Calculations on an In atom (neighbours O at 2.01, 2.15, 2.16, 2.19, 2.35 and 2.37 Å; nearest metal In at 3.01 Å) in non-crystalline In–Ga–Zn oxide with [In]:[Ga]:[Zn] = 2:3:1 (pristine structure from quench run 6) with r2SCAN (remark: not checked against measurements; a learned potential made the glass) yield an initial-state In 1s binding-energy shift (relative to its element's mean in the defect-free film) of 0.04 eV.
With r2SCAN, we obtain for an In atom (bonded to 6 O; 2.78 Å from the defect) at interstitial H (charge +1; as a hydroxyl; nearest metals In at 2.5 Å, In at 2.6 Å, In at 2.7 Å, In at 2.8 Å and In at 3.2 Å) in amorphous In-Zn mixed oxide with a molar In-to-Zn ratio of 5:1 (remark: not checked against measurements; a learned potential made the glass; without the cell's charged background, about 0.2 eV higher per unit of positive charge; with the core hole its sign may differ) an initial-state In 1s binding-energy shift (relative to its element's mean in the defect-free film) of 0.18 eV and an initial-state In 1s binding-energy shift (relative to the same atom without the defect) of 0.11 eV.
With r2SCAN, we obtain for an In atom (bonded to 6 O; 2.71 Å from the defect) at interstitial H (charge -1; as a hydroxyl; nearest metals Ga at 2.4 Å, In at 2.5 Å, In at 2.7 Å, In at 2.9 Å and In at 3.0 Å) in amorphous In-Ga mixed oxide with a molar In-to-Ga ratio of 2:1 (remark: not checked against measurements; a learned potential made the glass; the structure isn't a minimum in HSE06; it may ionize in a larger cell; metals trap two of the electrons, and in HSE06 such forms are almost never as stable as charge +1; without the cell's charged background, about 0.2 eV higher per unit of positive charge; with the core hole its sign may differ) an initial-state In 1s binding-energy shift (relative to its element's mean in the defect-free film) of -0.29 eV and an initial-state In 1s binding-energy shift (relative to the same atom without the defect) of -0.36 eV.
Calculations on an In atom (bonded to 6 O; 3.88 Å from the defect) at an O vacancy (charge 0; the missing O was bonded to 3 In and 1 Ga; nearest metals In at 1.6 Å, In at 2.0 Å, Ga at 2.4 Å, In at 2.4 Å and In at 3.7 Å) in amorphous In-Ga mixed oxide with a molar In-to-Ga ratio of 1:1 with r2SCAN (remark: not checked against measurements; a learned potential made the glass; with the core hole its sign may differ) yield an initial-state In 1s binding-energy shift (relative to its element's mean in the defect-free film) of -0.05 eV and an initial-state In 1s binding-energy shift (relative to the same atom without the defect) of -0.03 eV.
Calculations on an In atom (bonded to 6 O; 3.52 Å from the defect) at an O vacancy holding one H (charge -1; as H on metal; the missing O was bonded to 2 In and 2 Zn; nearest metals In at 1.6 Å, In at 2.0 Å, Zn at 2.1 Å, Zn at 3.2 Å and Zn at 3.5 Å) in non-crystalline In–Ga–Zn oxide with [In]:[Ga]:[Zn] = 5:1:3 with r2SCAN (remark: not checked against measurements; a learned potential made the glass; metals trap two of the electrons, and in HSE06 such forms are almost never as stable as charge +1; without the cell's charged background, about 0.2 eV higher per unit of positive charge; with the core hole its sign may differ) yield an initial-state In 1s binding-energy shift (relative to its element's mean in the defect-free film) of -0.38 eV and an initial-state In 1s binding-energy shift (relative to the same atom without the defect) of -0.07 eV.
Calculations on an In atom (bonded to 4 O; 3.82 Å from the defect) at an O vacancy holding one H (charge +1; as H on metal; the missing O was bonded to 3 In and 1 Zn; nearest metals Zn at 1.8 Å, In at 2.2 Å, In at 2.3 Å, In at 2.8 Å and In at 2.9 Å) in amorphous In-Zn oxide (In:Zn = 1:1) with r2SCAN (remark: not checked against measurements; a learned potential made the glass; without the cell's charged background, about 0.2 eV higher per unit of positive charge; with the core hole its sign may differ) yield an initial-state In 1s binding-energy shift (relative to its element's mean in the defect-free film) of -0.08 eV and an initial-state In 1s binding-energy shift (relative to the same atom without the defect) of -0.09 eV.
Calculations on an In atom (with a share of the trapped electrons; neighbours O at 2.08, 2.15, 2.32, 2.33 and 2.47 Å; nearest metal In at 3.04 Å; 1.84 Å from the defect) at an O vacancy with one H 2.3 Å away (charge -1; as H on metal; the missing O was bonded to 2 In and 1 Zn; the metals nearest to the vacant site are In at 1.6 Å, In at 1.8 Å, Zn at 2.3 Å, Zn at 2.8 Å and Zn at 3.3 Å) in non-crystalline In–Ga–Zn oxide with [In]:[Ga]:[Zn] = 2:1:2 with r2SCAN (remark: not checked against measurements; a learned potential made the glass; metals trap two of the electrons, and in HSE06 such forms are almost never as stable as charge +1; without the cell's charged background, about 0.2 eV higher per unit of positive charge; with the core hole its sign may differ) yield an initial-state In 1s binding-energy shift (relative to its element's mean in the defect-free film) of 0.15 eV and an initial-state In 1s binding-energy shift (relative to the same atom without the defect) of 0.01 eV.
With r2SCAN, we obtain for an In atom (bonded to 6 O; 2.76 Å from the defect) at an O vacancy holding two H (charge +2; as one H on metal and a hydroxyl; the missing O was bonded to 3 In; nearest metals In at 2.1 Å, In at 2.1 Å, In at 2.2 Å, In at 3.0 Å and In at 3.5 Å) in amorphous In-Ga-Zn oxide (In:Ga:Zn = 4:1:1) (remark: not checked against measurements; a learned potential made the glass; the structure isn't a minimum in HSE06; without the cell's charged background, about 0.2 eV higher per unit of positive charge; with the core hole its sign may differ) an initial-state In 1s binding-energy shift (relative to its element's mean in the defect-free film) of 0.75 eV and an initial-state In 1s binding-energy shift (relative to the same atom without the defect) of 0.07 eV.